{"compound": "coesite (SiO2)", "space_group": "C2/c", "method": "DFT (PBEsol)", "shortest Si nearest-neighbor distance [angstrom]": 1.616}